First-principles data

At the HSE06 hybrid DFT level, TiIrCoAl (space group F-43m) (at 8 GPa) shows a density of states within about 0.2 eV of the Fermi energy of 0.199 states/eV per atom, a spin polarization around the Fermi energy of 100 % and a largest local spin magnetic moment μ_spin of 1.554 μB.